Computed values

compound, space group, system, theory, result, experimental value
Nb4As3, Cmcm, -, DFT-PBEsol, volumetric mass density 8.29 g/cm^3; E_hull (compound itself excluded from the hull) 25 meV atom⁻¹; N(E_F) 0.56 per eV per atom, -
NaSbBr4, C2/c, -, r2SCAN+rVV10, volumetric mass density 4.04 g/cm^3; E_hull (compound itself excluded from the hull) 19 meV atom⁻¹; E_coh 2.65 eV per atom, -
Pd2Au, C2/c, -, DFT-r2SCAN, volumetric mass density 14.32 g/cm^3; E_hull (compound itself excluded from the hull) 38 meV atom⁻¹; E_coh 3.91 eV per atom; N(E_F) 1.33 per eV per atom, -
Cu2HgIn2S5, Cm, -, DFT-r2SCAN, volumetric mass density 5.39 g/cm^3; E_hull (compound itself excluded from the hull) 13 meV atom⁻¹; E_coh 3.33 eV per atom, -
Hg8Cd7SbO16, C2/m, -, DFT-HSE06, volumetric mass density 8.68 g/cm^3; E_hull (compound itself excluded from the hull) 68 meV atom⁻¹, -
Ti2Si, P63/mmc, -, DFT-r2SCAN, volumetric mass density 4.58 g/cm^3; E_hull (compound itself excluded from the hull) 57 meV atom⁻¹; E_coh 5.34 eV per atom; N(E_F) 0.11 per eV per atom, -
Co2Ir, Cmcm, -, DFT-r2SCAN, volumetric mass density 14.17 g/cm^3; E_coh 5.46 eV per atom; N(E_F) 0.86 per eV per atom, -
Mg16Ag40Sn8F, Cm, no spin, DFT-r2SCAN, volumetric mass density 7.88 g/cm^3; E_coh 2.74 eV per atom; N(E_F) 0.271 per eV per atom, -
CaRhCu, Imma, -, r2SCAN+rVV10, volumetric mass density 6.83 g/cm^3; E_hull (compound itself excluded from the hull) -19 meV atom⁻¹; E_coh 4.39 eV per atom; N(E_F) 0.63 per eV per atom, -
Ti16C8BiAs7, P-6m2, -, DFT-r2SCAN, volumetric mass density 6.11 g/cm^3; E_hull (compound itself excluded from the hull) 53 meV atom⁻¹; E_coh 5.89 eV per atom; N(E_F) 0.57 per eV per atom, -
Cd8Te7S, F-43m, -, DFT-r2SCAN, volumetric mass density 5.59 g/cm^3; E_hull (compound itself excluded from the hull) 19 meV atom⁻¹; E_coh 2.29 eV per atom, -
La3Ag8Al3, C2/m, -, DFT-r2SCAN, volumetric mass density 7.49 g/cm^3; E_hull (compound itself excluded from the hull) 30 meV atom⁻¹; E_coh 3.56 eV per atom; N(E_F) 0.59 per eV per atom, -
Ti2MoGe6, C222, -, DFT-r2SCAN, volumetric mass density 7.48 g/cm^3; E_hull (compound itself excluded from the hull) 46 meV atom⁻¹; E_coh 4.55 eV per atom; N(E_F) 0.28 per eV per atom, -
Ti3MoNi, Cmcm, -, DFT-r2SCAN, volumetric mass density 6.66 g/cm^3; E_hull (compound itself excluded from the hull) 16 meV atom⁻¹; E_coh 5.07 eV per atom; N(E_F) 0.82 per eV per atom, -
NpZnGe2, P4/mmm, -, DFT-r2SCAN, volumetric mass density 9.70 g/cm^3; E_hull (compound itself excluded from the hull) 56 meV atom⁻¹; E_coh 3.75 eV per atom; N(E_F) 0.52 per eV per atom, -
Cd5ZnO6, C2/m, -, DFT-r2SCAN, volumetric mass density 8.02 g/cm^3; E_hull (compound itself excluded from the hull) 43 meV atom⁻¹; E_coh 3.27 eV per atom, -
HfTeSe, P3m1, -, optB86b-vdW, volumetric mass density 7.78 g/cm^3; E_hull (compound itself excluded from the hull) 6 meV atom⁻¹; N(E_F) 0.20 per eV per atom, -
Sc2GeS4, Pnma, -, DFT-r2SCAN, volumetric mass density 3.25 g/cm^3; E_hull (compound itself excluded from the hull) 78 meV atom⁻¹; E_coh 4.97 eV per atom, -
Cd8Si8Sb15As, C2, -, HSEsol, volumetric mass density 5.43 g/cm^3; E_hull (compound itself excluded from the hull) 63 meV atom⁻¹, -
Ho3AlC3, Pmma, -, r2SCAN+D4, volumetric mass density 7.64 g/cm^3; E_hull (compound itself excluded from the hull) -2 meV atom⁻¹; N(E_F) 0.28 per eV per atom, -
TaNbS4, Pm, -, r2SCAN+rVV10, volumetric mass density 5.65 g/cm^3; E_hull (compound itself excluded from the hull) -5 meV atom⁻¹; E_coh 5.76 eV per atom, -
K2NaInAs2, Ibam, -, r2SCAN+rVV10, volumetric mass density 3.53 g/cm^3; E_hull (compound itself excluded from the hull) 9 meV atom⁻¹; E_coh 2.61 eV per atom, K2NaInAs2 (orthorhombic): density 3.461 g/cm³ (calculated from X-ray cell)
LuTa3O9, P21/m, -, DFT-r2SCAN, volumetric mass density 9.07 g/cm^3; E_hull (compound itself excluded from the hull) 5 meV atom⁻¹; E_coh 7.42 eV per atom, -
Ca2CuO2Cl2, I4/mmm, -, DFT-r2SCAN, volumetric mass density 3.63 g/cm^3; E_hull (compound itself excluded from the hull) 0 meV atom⁻¹; E_coh 4.67 eV per atom, -